Simulation summary

At the DFT (PBEsol) level, a (100)-oriented Ga₂Hf surface (Cmmm) (7.9 Å film) shows a work function φ of 4.28 eV.
According to r2SCAN meta-GGA, a (10-10)-oriented Ca₂Cu₃Ge surface (P6₃/mmc) (4.6 Å film) has a work function φ of 2.70 eV.
At the MS-B86bl level, a (11-20)-oriented BaCa₂In₂Mg₂ surface (R-3m) (12.7 Å film) shows a work function φ of 3.21 eV.
According to HSE06 hybrid DFT, a (110)-oriented L10 HgPt surface (8.4 Å film) (remark: doubtful) has a work function φ of 4.66 eV.
According to DFT (PBEsol), the (100) surface of Fe5Ga (Cmmm) (5.9 Å film) has a work function φ of 4.93 eV.
At the AM05 level, a film, in (110) orientation, of Ba₃Ge₄Zn₂ (about 8 Å thick (on the ordered crystal's own axes)) (remark: doubtful) shows a work function φ of 2.56 eV.
At the DFT (PBEsol) level, a (110)-oriented Al₃Pt₂Rh surface (P4/mmm) (10.3 Å film) shows a work function φ of 4.92 eV.
According to DFT (PBEsol), a (010)-oriented CuGa₃In surface (P2₁/m) (7.8 Å film) has a work function φ of 4.33 eV.
At the r2SCAN meta-GGA level, a (110)-oriented CsCl-type AlY surface (7.6 Å film) shows a work function φ of 3.74 eV.
At the DFT (PBEsol) level, a (100)-oriented Nb₅Ti surface (Cmmm) (4.6 Å film) shows a work function φ of 4.51 eV.
According to HISS, a (0001)-oriented Pd₂Se₆Te surface (P-31m) (9.7 Å film) (remark: doubtful) has a work function φ of 5.22 eV.
According to DFT-LDA, a (10-10)-oriented Ga₃MgNi₄ surface (R-3m) (4.7 Å film) (remark: doubtful: the cells may differ in a second way, such as a distortion that only some of them made, so their differences needn't come from the stated change) has a work function φ of 4.01 eV.
At the DFT (PBEsol) level, a (10-10)-oriented In₃RuY₂ surface (P6₃/mmc) (15.0 Å film) shows a work function φ of 3.43 eV.
According to DFT (PBEsol), the (101) surface of MnAl (P4/mmm) (8.5 Å film) has a work function φ of 4.71 eV.
At the r2SCAN meta-GGA level, a film, in (11-20) orientation, of CuIn₂Ni₂ (about 8 Å thick (on the ordered crystal's own axes), with Al for the outermost In) shows a work function φ of 4.51 eV.
At the DFT (PBEsol) level, the (11-20) surface of Ti4AuInC2 (P-6m2) (7.7 Å film) shows a work function φ of 3.56 eV.
At the r2SCAN+SOC level, a (11-20)-oriented C₃SiTiW surface (P3m1) (7.9 Å film) shows a work function φ of 4.10 eV.
According to r2SCAN meta-GGA, a (100)-oriented AlIrO₄ surface (Cmmm) (9.3 Å film) has a work function φ of 7.25 eV.
At the optPBE-vdW level, a (100) film of BaMgIn3 (about 7 Å thick, with Ga for the outermost In) shows a work function φ of 3.39 eV.
According to r2SCAN meta-GGA, a (100)-oriented GaMnNiPd surface (I-4m2) (3.8 Å film) has a work function φ of 4.26 eV.
According to HSE06 hybrid DFT, a (001)-oriented Cu₆NiPt₅ surface (Immm) (17.1 Å film) has a work function φ of 5.17 eV.
According to HSE06 hybrid DFT, the (11-20) surface of Mg7In2 (P-31m) (8.3 Å film) (remark: doubtful: the cells may differ in a second way, such as a distortion that only some of them made, so their differences needn't come from the stated change) has a work function φ of 3.61 eV.
According to r2SCAN meta-GGA, a film, in (100) orientation, of RhSi₂Y₂ (about 13 Å thick (on the ordered crystal's own axes)) has a work function φ of 3.41 eV.
At the mBEEF level, a (001)-oriented Bi₂CSc₂Ti₂ surface (I4/mmm) (22.3 Å film) shows a work function φ of 3.23 eV.
At the N12 level, the (100) surface of SrNi2Ga2 (I4/mmm) (12.4 Å film) shows a work function φ of 3.31 eV.
At the DFT (PBEsol) level, a (100)-oriented CoCu₂Ni₃ surface (Pmn2₁) (4.9 Å film) shows a work function φ of 4.54 eV.
According to rVV10, a film, in (111) orientation, of BPd₆Zn₂ (about 9 Å thick (on the ordered crystal's own axes), with Pt for the outermost Pd) has a work function φ of 5.58 eV.
At the optB88-vdW level, a (100)-oriented AsSr₂ surface (I4/mmm) (7.1 Å film) shows a work function φ of 2.68 eV.
According to optB88-vdW, a (11-20)-oriented BaGaInPd surface (R3m) (8.9 Å film) has a work function φ of 2.80 eV.
At the DFT (PBEsol) level, a (100)-oriented Fe₂Si₂U surface (I4/mmm) (3.9 Å film) shows a work function φ of 4.40 eV.
According to DFT-LDA, a (0001)-oriented Au₈PdZn₆ surface (R-3) (10.6 Å film) has a work function φ of 5.07 eV.
According to DFT (PBEsol), a film, in (100) orientation, of Sc₇Y₃ (about 8 Å thick ({110} on the underlying cubic axes)) has a work function φ of 3.12 eV.